First-principles data

- NaCuO2 (sodium cuprate(III)) in C2/m, #12: r²SCAN+rVV10 magnetization M 0.00 Bohr magnetons per atom